Computed values

When substitutional Pd on the Mg site in MgO (net charge +2 e) is calculated with GGA-PBEsol, the on-site force constant of Pd (in any direction) is 37.7 eV/Å².